Simulation summary

one Cl atom on free-standing graphene with a divacancy whose 4 rim atoms are replaced by N and O in turn, at its landing site / rev-vdW-DF2 on r2SCAN+rVV10 geometries / total spin magnetic moment 0.64 μ_B
the reaction TiCl4* → TiCl3* + Cl* on Al-terminated γ-TiAl(110) precovered with 6.6 C2H5 per nm², 1.37 nm² cell / harmonic transition-state theory on optB88-vdW//rev-vdW-DF2 (remark: the same calculation in rev-vdW-DF2 missed its lab check on clean surfaces' barriers; the surface itself rearranges; the program warned about an electronic state; an adsorbed state may be short-lived; the saddle has no imaginary mode on a rigid slab; the layer rearranges into a higher form than its reference, and a lower one may exist; may include a further rebuilding of the surface; may be too fast, as any rise to the separated fragments isn't counted) / log10 of the forward rate constant in s⁻¹ at 200 °C -6.3 / log10 of the forward rate constant in s⁻¹ at 300 °C -3.0 / log10 of the forward rate constant in s⁻¹ at 400 °C -0.7
bare α-MoO3(010), ligand transfer O* + SOF2 → O-SOF* + F*, which hands F to a top Mo atom (originally bonded to 6 O), 1.29 nm² cell / rev-vdW-DF2//r2SCAN+rVV10 (remark: not checked against measurements; the slab may be too thin) / E(TS) − E(adsorbed state) 1.49 eV / transition-state energy relative to the separated reactants 1.33 eV / activation energy of the reverse reaction 0.87 eV / max_(i<j) (E_j − E_i) along the reaction path 1.49 eV
Cu-site Ru at the symmetric tilt grain boundary with (112) boundary plane and [1-10] tilt axis in θ-CuAl2, 1 solute atom per 0.83 nm² / RPBE (remark: not checked against measurements) / energy change on moving the solute from a substitutional site in bulk CuAl2 to the most stable segregation site -0.82 eV
amorphous In-Zn oxide (In:Zn = 1:5), Zn atom (bonded to 4 O; 3.14 Å from the defect) at an O vacancy holding two H (charge +2; as one H on metal and a hydroxyl; the missing O was bonded to 4 Zn; nearest metals Zn at 1.9 Å, Zn at 2.0 Å, Zn at 2.2 Å, Zn at 2.4 Å and Zn at 2.7 Å) / LAK on r2SCAN geometries (remark: such values missed their lab check; a learned potential made the glass) / QCC C_Q for Zn-67 22.7 MHz
Pca2_1 ZrO2 (101) slab in vacuum (6 cation layers), 3 adsorbed H2O per face in a 37 Å² cell, negative face given 1 H⁺ taken from the positive face, polar direction c / r2SCAN+rVV10 (remark: not checked against measurements) / average M–H2O bond length for H2O attached to 1 metal center at the P+ surface 2.29 angstrom / average Bader charge of H2O coordinated to 1 cation on the positively polarized surface -0.01 e
alpha-cristobalite SiO2 (101) surface carrying 4.9 × 10¹⁴ single silanols/cm², band of the bend of OH bonded to Si (the higher in wavenumber of 2 such; one mode per cell) at the reacting site after the step Ru(chd)(CO)3 → Ru(chd)(CO)2* + CO (chd = 1,3-cyclohexadiene), 1.6 nm² supercell / r2SCAN+rVV10 (remark: such values missed their lab check in r2SCAN+rVV10; the product may have lower forms) / band position (harmonic approximation) 984 1/cm
amorphous Ga-Zn oxide (Ga:Zn = 1:1), O atom (neighbours Ga at 1.85 Å (which has 4 O), Ga at 1.86 Å (4 O), Zn at 2.10 Å (3 O); 3.36 Å from the defect) at an O vacancy (charge 0; the missing O was bonded to 2 Ga and 1 Zn; nearest metals Ga at 1.6 Å, Zn at 1.7 Å, Ga at 2.8 Å, Zn at 3.0 Å and Ga at 3.2 Å) / r2SCAN ΔSCF (remark: not checked against measurements; a learned potential made the glass) / core-electron binding energy shift ΔCEBE of O 1s from the O mean in the defect-free film -0.43 eV
H-terminated Ge(100)-(2×1) (one H per dimer atom), etch step (*Ge)2(*GeH)Ge(OH) + HF(g) → (*Ge)2GeF(OH) + *GeH2 (HF breaking the Ge-Ge dimer bond), 1.28 nm² supercell / r2SCAN+rVV10 / Ge-F distance at the transition state (a bond that the reaction forms) 2.34 Å / Ge-H distance at the transition state (a bond that the reaction forms) 2.11 Å / scissile F–H bond length in the transition structure 0.99 angstrom / TS bond distance of the Ge–Ge bond cleaved in the reaction 3.35 angstrom
pristine p(2×2)-reconstructed Si(100) with buckled dimers, C atom (in C5H5; bonded to H and 2 C, and to Si of the surface; one of 2 alike) of the adsorbed product of the step MgCp2 → Mg(C5H5)* + C5H5*, coverage 0.85 × 10¹⁴ cm⁻² / r2SCAN on r2SCAN+rVV10 geometries (remark: the product may have lower forms) / ground-state Bader charge of C -0.43 e
gaseous WCl2F3 / ωB97M-V//ωB97X-D3(BJ) / lowest-energy spin multiplicity 2
V_OH defect (one H inside an O vacancy) in amorphous InGaZnO4, H bound to Ga/Zn at 1.68/1.75 Å, q = -1, no O closer to H than the one at 2.52 Å / r2SCAN (remark: a learned potential made the glass; this method's wavenumbers just missed their lab check) / highest hydrogen mode frequency, harmonic 1688 1/cm / net atomic charge of H from Bader analysis -0.50 e
cubic RuSi in Pm-3m, diffusion of interstitial tantalum / r2SCAN / QTAIM (Bader) net atomic charge of Ta at the saddle point 0.85 e / magnetic moment of Ta at the transition state 0 μ_B / relaxation volume at the saddle point 35.6 Å³ / nearest tantalum-silicon distance at the transition state 2.27 angstrom / nearest tantalum-ruthenium distance at the transition state 2.29 angstrom
cubic NiSi2 in Fm-3m, vacancy-assisted bismuth migration, substitutional on the Si site, paired with V_Si / r2SCAN / QTAIM (Bader) net atomic charge of Bi at the saddle point 0.38 e / magnetic moment of Bi at the transition state 0 μ_B / relaxation volume at the saddle point 10.7 Å³ / nearest bismuth-nickel distance at the transition state 2.49 angstrom / nearest bismuth-silicon distance at the transition state 2.83 angstrom
CHCHC* scission to CHCC* + H* on Si-terminated ZrSi2 (021) (axis convention c < a < b) / harmonic transition-state theory on RPBE//rev-vdW-DF2 (remark: a much lower path may exist) / log10 of the forward rate constant in s⁻¹ at 200 °C -1.9 / log10 of the forward rate constant in s⁻¹ at 300 °C 0.8 / log10 of the forward rate constant in s⁻¹ at 400 °C 2.7 / log10 k_b (s⁻¹ per site, unit coverages) at 300 °C 1.9
CH3 adsorbed on Mo(321) precovered with 6.3 Br per nm², 1.11 nm² cell / r2SCAN+rVV10//rev-vdW-DF2 (remark: the same calculation in rev-vdW-DF2 missed its lab check on clean surfaces) / adsorbate binding energy (negative = attractive) -2.15 eV / ΔΔE_ads vs. clean surface (positive = weaker binding) 0.68 eV